crystal, space group, case, functional, mean hole mass in HSE06 [mₑ], lab value
Mg2TeSe, P-4m2, -, "HSE06 with spin-orbit coupling where it matters, averaged at 300 K, over all directions", 0.74, -
NaCl-type gallium mononitride, -, -, "HSE06 with spin-orbit coupling where it matters, averaged at 300 K, over all directions", 0.60, "GaN (wurtzite, P63mc): hole mass = 0.8 m_e"
SrMgSbCl, R-3m, -, "HSE06 with spin-orbit coupling where it matters, averaged at 300 K, over all directions", 0.50, -
AlSiCN, Pmc21, carriers: holes, "HSE06 with spin-orbit coupling where it matters, averaged at 300 K", 0.84, -
CaMg2As2, P-3m1, -, "HSE06 with spin-orbit coupling where it matters, averaged at 300 K, over all directions", 0.41, -
Pb3WN4, I-43m, -, "HSE06 with spin-orbit coupling where it matters, averaged at 300 K, over all directions", 0.89, -
Cu2CdGeSeS3, Cm, -, "HSE06 with spin-orbit coupling where it matters, averaged at 300 K, over all directions", 0.80, -
SrMgSbF, R-3m, -, "HSE06 with spin-orbit coupling where it matters, averaged at 300 K, over all directions", 0.47, -
As2Se3, P21/c, carriers: holes, "HSE06 with spin-orbit coupling where it matters, averaged at 300 K, over all directions", 0.57, -
Cu2Ga2Si3P4S4, P-4, carriers: holes, "HSE06 with spin-orbit coupling where it matters, averaged at 300 K, over all directions", 0.65, -
ordered In0.25Al0.75P, P-43m, -, "HSE06 with spin-orbit coupling where it matters, averaged at 300 K, over all directions", 0.74, -
Cu2BeSiSe2S2, Pc, carriers: holes, "HSE06 with spin-orbit coupling where it matters, averaged at 300 K, over all directions", 0.66, -
ordered BeTe0.25Se0.75, Pmn21, carriers: holes, "HSE06 with spin-orbit coupling where it matters, averaged at 300 K, over all directions", 0.51, -
monoclinic digallium trisulfide, Cc, carriers: holes, "HSE06 with spin-orbit coupling where it matters, averaged at 300 K, over all directions", 1.35, -
CdSiN2, Pna21, carriers: holes, "HSE06 with spin-orbit coupling where it matters, averaged at 300 K", 1.07, -
Ca3Pb4S7, R3, carriers: holes, "HSE06 with spin-orbit coupling where it matters, averaged at 300 K, over all directions", 0.56, -
CaMg2AsP, P21/m, carriers: holes, "HSE06 with spin-orbit coupling where it matters, averaged at 300 K, over all directions", 0.52, -
Mg3SbN, Pm-3m, -, "HSE06 with spin-orbit coupling where it matters, averaged at 300 K, over all directions", 0.34, -
half-Heusler HfIrSb, -, -, "HSE06 with spin-orbit coupling where it matters, averaged at 300 K, over all directions", 0.54, -
Ca2SbI, R-3m, -, "HSE06 with spin-orbit coupling where it matters, averaged at 300 K, over all directions", 0.61, -
palladium diphosphide (PdP2), C2/c, -, "HSE06 with spin-orbit coupling where it matters, averaged at 300 K, over all directions", 0.62, -
Be2Ga5P5Se2, R3m, -, "HSE06 with spin-orbit coupling where it matters, averaged at 300 K, over all directions", 0.74, -
ZnBeS2, Pmn21, -, "HSE06 with spin-orbit coupling where it matters, averaged at 300 K, over all directions", 0.67, -
SrMg2As2, P-3m1, -, "HSE06 with spin-orbit coupling where it matters, averaged at 300 K, over all directions", 0.59, -
CuPt-ordered Ga0.5Al0.5As, R3m, -, "HSE06 with spin-orbit coupling where it matters, averaged at 300 K, over all directions", 0.47, -
AgCuMgSiTe3Se, Pc, carriers: holes, "HSE06 with spin-orbit coupling where it matters, averaged at 300 K, over all directions", 0.50, -
CdBeTe2, I-42d, -, "HSE06 with spin-orbit coupling where it matters, averaged at 300 K, over all directions", 0.49, -
ordered TlIn0.75Al0.25S2, Cc, -, "HSE06 with spin-orbit coupling where it matters, averaged at 300 K, over all directions", 0.58, -
Sr3PbSe4, Pm-3m, carriers: holes, "HSE06 with spin-orbit coupling where it matters, averaged at 300 K, over all directions", 0.14, -
Ag2GeTe2S, Cmc21, -, "HSE06 with spin-orbit coupling where it matters, averaged at 300 K, over all directions", 1.16, -
CdBeSe2, Cc, -, "HSE06 with spin-orbit coupling where it matters, averaged at 300 K, over all directions", 0.73, -
Cu2CdSnSe2S2, C2, -, "HSE06 with spin-orbit coupling where it matters, averaged at 300 K, over all directions", 0.87, -